Computed values

compound  space group  functional  result
rhombohedral CdNiF6  R-3  r²SCAN+U  density 4.83 g/cm³; energy above competing phases -68 meV/atom
monoclinic Ba(O2)3  C2/c  HSE06  calculated band gap 1.23 eV